DFT results

monoclinic β-Ga2O3 (C2/m) with 4.17% of the Ga atoms replaced by In (1.6×10²¹ cm⁻³), dopants: neutral and periodic, site neighbors: 6 O, lattice: undoped r2SCAN, site symmetry: m, SOC: off by HSE06 on r2SCAN geometries (remark: this method missed its lab check) => theoretical change in the gap between the host-like VBM and CBM on doping 0.024 eV
SnO2 (space group P42/mnm) with 3.12% of the Sn atoms replaced by Hf (8.6×10²⁰ cm⁻³), neutral dopants in a periodic supercell, undoped r2SCAN lattice parameters, without SOC by r²SCAN (remark: the same calculation in HSE06 missed its lab check) => theoretical change in the gap between the host-like VBM and CBM on doping 0.117 eV
GaAs:Sn (F-43m, N_Sn = 6.9×10²⁰ cm⁻³, 3.12% of Ga sites), neutral dopants in a periodic supercell, undoped r2SCAN lattice parameters, without SOC by HSE06 on r2SCAN geometries (remark: this method missed its lab check) => theoretical change in the gap between the host-like VBM and CBM on doping -0.053 eV
2H-MoSe2 (P63/mmc) with P on 1.56% of the Se sites (5.0×10²⁰ cm⁻³), bulk layered crystal, periodic array of neutral dopants, at the undoped r2SCAN+rVV10 lattice, no spin-orbit coupling by LAK on r2SCAN+rVV10 geometries (remark: the same calculation in HSE06 missed its lab check) => theoretical change in the gap between the host-like VBM and CBM on doping -0.063 eV